formula & method & shortest Re-Re distance [Å] \\
\hline
Σ13 (31-40)[0001] symmetric tilt grain boundary in hcp Re & r²SCAN & 2.45 \\